formula  symmetry  method  volume [Å³/atom]
Sc2Pt2Bi  P4/mbm  r²SCAN  20